(10-1)-oriented tantalum triselenide surface in P21/m by r2SCAN+D4 => surface energy 0.16 J/m2
Hf15Bi6CsN12 in P-31m by DFT (PBEsol) => shear modulus 28 GPa, Young's modulus 74 GPa